According to PBEsol+DMFT, NbCo4Ag (F-43m) has a largest lasting moment of a d shell in the paramagnet of 0.508 μB and a largest instantaneous moment of a d shell of 1.771 μB.

According to PBEsol+DMFT, a (110) film of BaVS3 (about 11 Å thick, with Se for the outermost S) has a largest lasting moment of a d shell in the paramagnet of 0.899 μB, a largest instantaneous moment of a d shell of 1.899 μB and a mass enhancement of the quasiparticles of 1.839.

At the PBEsol+DMFT level, V2MnBr6 (C2/m) (remark: not the ground state) shows a largest lasting moment of a d shell in the paramagnet of 4.871 μB and a largest instantaneous moment of a d shell of 4.884 μB.

According to PBEsol+DMFT, a slab cut parallel to the (0001) plane of Li2NiO2 (about 10 Å thick, with Ag for the outermost Li) has a largest lasting moment of a d shell in the paramagnet of 1.814 μB, a largest instantaneous moment of a d shell of 1.869 μB and a mass enhancement of the quasiparticles of 1.714.

According to PBEsol+DMFT, K2Pd2CoS4 (Fmmm, No. 69) has a largest lasting moment of a d shell in the paramagnet of 1.143 μB and a largest instantaneous moment of a d shell of 1.568 μB.

At the PBEsol+DMFT level, a slab cut parallel to the (110) plane of CoV (about 10 Å thick, with Fe for the outermost Co) shows a largest lasting moment of a d shell in the paramagnet of 0.735 μB, a largest instantaneous moment of a d shell of 2.076 μB and a mass enhancement of the quasiparticles of 1.939.

At the PBEsol+DMFT level, a slab cut parallel to the (001) plane of VSiO3 (about 10 Å thick (on the ordered crystal's own axes), with S for the outermost O) shows a largest lasting moment of a d shell in the paramagnet of 2.952 μB and a largest instantaneous moment of a d shell of 3.015 μB.

According to PBEsol+DMFT, Mn6Ga5 (P6_3/mmc, No. 194) has a largest lasting moment of a d shell in the paramagnet of 2.076 μB and a largest instantaneous moment of a d shell of 2.733 μB.

According to PBEsol+DMFT, Mn substituting for Ti in TiZnIn2 (P4/mmm) (12.5% Mn) has a largest lasting moment of a d shell in the paramagnet of 3.393 μB and a largest instantaneous moment of a d shell of 3.545 μB.

According to PBEsol+DMFT, CoFe(110) surface (Pm-3m, No. 221) (4.0 Å film) has a largest lasting moment of a d shell in the paramagnet of 2.558 μB and a largest instantaneous moment of a d shell of 2.770 μB.

At the PBEsol+DMFT level, a neutral O vacancy in CaPdO3 (P6322) (30-atom cell) shows a largest lasting moment of a d shell in the paramagnet of 0.030 μB and a largest instantaneous moment of a d shell of 1.110 μB.

According to PBEsol+DMFT, paramontroseite VO2 (Pnma) has a largest lasting moment of a d shell in the paramagnet of 0.704 μB and a largest instantaneous moment of a d shell of 1.586 μB.